According to B3LYP-D4/C-PCM with no outer waters, [Si(C2H4NO2)(OH)3](aq) (trigonal bipyramidal, singlet, ligand bound by 1 O on N and 1 carbonyl O, protonated at amide N; ligand, in any protonation state: acetohydroxamate) has a bond length from Si to the ligand's O on N of 1.742 Å, a bond length from Si to the ligand's carbonyl O of 1.960 Å, a minimum Si–OH bond distance of 1.659 Å and a longest Si–O(hydroxo) distance of 1.688 Å.